Within LAK on r2SCAN geometries, an In atom (bonded to 6 O at 2.11 to 2.22 Å) in InGaZnO₄ quenched into the amorphous state at 270 K ps⁻¹ (defect-free, quenched sample 4) (remark: such values missed their lab check, which had only other elements; a learned potential made the glass) is found to have a ¹¹⁵In quadrupole coupling C_Q (eQV_zz/h) of 168 MHz. An In atom (bonded to 5 O at 1.99 to 2.51 Å) in amorphous In-Ga-Zn oxide (In:Ga:Zn = 3:1:1) (defect-free, quenched sample 3) was studied in HSE06 on r2SCAN geometries (remark: such values missed their lab check, which had only other elements; a learned potential made the glass), where its ¹¹⁵In quadrupole coupling C_Q (eQV_zz/h) equals -421 MHz. An In atom (bonded to 5 O and 1 H; to 6 O without the defect; 2.28 Å from the defect) at interstitial H (charge -1; as H on metal; nearest metals In at 1.8 Å, In at 2.3 Å, Zn at 2.4 Å, Zn at 3.0 Å and Zn at 3.1 Å) in amorphous In-Ga-Zn oxide (In:Ga:Zn = 2:1:1) was studied in LAK on r2SCAN geometries (remark: such values missed their lab check, which had only other elements; a learned potential made the glass; usually not the lowest form at this charge), where its ¹¹⁵In quadrupole coupling C_Q (eQV_zz/h) equals 276 MHz. Within HSE06 on r2SCAN geometries, an In atom (bonded to 5 O; 2.59 Å from the defect) at interstitial H (charge -1; as a hydroxyl; nearest metals Ga at 2.4 Å, In at 2.6 Å, In at 2.7 Å, In at 2.8 Å and In at 3.2 Å) in amorphous In-Ga-Zn-O (In:Ga:Zn = 4:1:1) (remark: such values missed their lab check, which had only other elements; a learned potential made the glass; metals trap two of the electrons, and in HSE06 such forms are almost never as stable as charge +1; includes a lasting rearrangement of the glass) is found to have a ¹¹⁵In quadrupole coupling C_Q (eQV_zz/h) of 298 MHz. An In atom (bonded to 6 O; 3.96 Å from the defect) at an O vacancy (charge 0; the missing O was bonded to 2 In and 1 Ga; nearest metals In at 1.7 Å, In at 1.9 Å, Ga at 2.3 Å, In at 3.3 Å and In at 3.7 Å) in amorphous In-Ga-Zn-O (In:Ga:Zn = 3:1:2) was studied in HSE06 on r2SCAN geometries (remark: such values missed their lab check, which had only other elements; a learned potential made the glass; it may ionize in a larger cell), where its ¹¹⁵In quadrupole coupling C_Q (eQV_zz/h) equals -209 MHz.